At the r2SCAN+rVV10 level, Nb substituting for Ti at the 180° domain wall on (110) in tetragonal PbTiO3 (under SrTiO3 epitaxial constraint on a and b, charge state +1, defect at (0.5, 0.5, 0.5) in paraelectric-cell coordinates, wall area per defect 91 Å²) shows a minimum Nb bond length at the lowest-energy domain-wall site of 1.86 Å, a Bader partial charge of the niobium atom at its most favorable site at the domain wall of 2.84 e, a shortest Nb bond length in the preferred domain of 1.84 Å and a QB(Nb), lower-energy domain of 2.83 e.